Simulation summary

According to DFT-PBEsol, Ag3PtAu4Al8 (space group P1) (remark: doubtful) has an electronic DOS in a window of about ±0.4 eV centered on the Fermi energy of 0.223 states/eV per atom.

At the DFT (LDA) level, Re substituting for Mo in beta-MoB2 (space group R-3m) (1 in 8) shows an electronic DOS in a window of about ±0.4 eV centered on the Fermi energy of 0.278 states/eV per atom.

According to TM, a W atom occupying a Sc lattice site (WSc) in Sc-Zr-Rh compound ScZrRh2 (space group P4/mmm) (1 out of 8) has an electronic DOS in a window of about ±0.4 eV centered on the Fermi energy of 0.667 states/eV per atom.

According to SOGGA11, an As atom occupying a Si lattice site (AsSi) (next to 4 Mo, 2 Si and 4 Ti) in Ti4Mo2Si5 (titanium molybdenum silicide) (space group C2/c) (1 out of 20) has an electronic DOS in a window of about ±0.4 eV centered on the Fermi energy of 0.527 states/eV per atom.

According to r²SCAN+SOC, neutral antisite Au on the Sn sublattice (AuSn) (next to 4 Au and 8 Pd) in Pd-Au-Sn compound Pd7Au6Sn3 (space group P4/mmm) (32-atom simulation cell) has an electronic DOS in a window of about ±0.4 eV centered on the Fermi energy of 0.320 states/eV per atom.

According to DFT-PBEsol, a W atom occupying a Ta lattice site (WTa) (10-fold site) in Ta2RuSi2 (tantalum ruthenium silicide) (space group C2/m) (1 out of 12) has an electronic DOS in a window of about ±0.4 eV centered on the Fermi energy of 0.463 states/eV per atom.

At the DFT-PBEsol level, a Cd atom occupying a Zn lattice site (CdZn) in Pt-Cu-Zn compound Pt2CuZn (space group P4/mmm) (1 out of 8) (remark: doubtful: the average over energy may be far from the value at the Fermi level itself, and can even change the other way) shows an electronic DOS in a window of about ±0.4 eV centered on the Fermi energy of 0.575 states/eV per atom.

According to DFT (r2SCAN), a Pt atom occupying an Ag lattice site (PtAg) in Pd-Ag compound PdAg3 (space group P63/mmc) (1 out of 18) has an electronic DOS in a window of about ±0.4 eV centered on the Fermi energy of 0.301 states/eV per atom.

According to DFT (r2SCAN), Ir at a substitutional site (IrRu) in hcp elemental ruthenium (space group P63/mmc) (1 out of 36) has an electronic DOS in a window of about ±0.4 eV centered on the Fermi energy of 0.757 states/eV per atom.

According to hybrid DFT (HSE06), a neutral missing Rh atom (VRh) (10-fold site) in Hf-Rh-Sn compound HfRhSn (space group P-62c) (36-atom simulation cell) has an electronic DOS in a window of about ±0.4 eV centered on the Fermi energy of 0.249 states/eV per atom.

According to mBEEF, a Mg atom occupying a Si lattice site (MgSi) in α-diplatinum silicide (1 out of 8) (remark: doubtful) has an electronic DOS in a window of about ±0.4 eV centered on the Fermi energy of 0.305 states/eV per atom.

At the DFT-PBEsol level, neutral antisite Zr on the Hf sublattice (ZrHf) in Hf2ZrFe4Ge4 (hafnium zirconium iron germanide) (space group C2/m) (33-atom simulation cell) shows an electronic DOS in a window of about ±0.4 eV centered on the Fermi energy of 0.808 states/eV per atom, a spin polarisation in the vicinity of the Fermi level of -30.22 %, a net spin magnetization integrated over the cell of 15.09 Bohr magnetons and a maximum site-projected spin moment of 1.766 Bohr magnetons.

According to LAK, a neutral missing Hf atom (VHf) in Hf2TiCN2 (space group P-3m1) (24-atom simulation cell) has an electronic DOS in a window of about ±0.4 eV centered on the Fermi energy of 0.257 states/eV per atom.

At the DFT (r2SCAN) level, the Au-In compound Au8In3 (space group C2/m) shows an electronic DOS in a window of about ±0.4 eV centered on the Fermi energy of 0.292 states/eV per atom.

According to DFT-PBEsol, a neutral missing Fe atom (VFe) in Fe-Ir compound FeIr5 (space group Cmmm) (48-atom simulation cell) has an electronic DOS in a window of about ±0.4 eV centered on the Fermi energy of 1.081 states/eV per atom, a spin polarisation in the vicinity of the Fermi level of 0.39 %, a net spin magnetization integrated over the cell of 2.336 Bohr magnetons and a maximum site-projected spin moment of 2.167 Bohr magnetons.

At the DFT (r2SCAN) level, Ti2NbAl3 (space group Cmmm) shows an electronic DOS in a window of about ±0.4 eV centered on the Fermi energy of 0.630 states/eV per atom.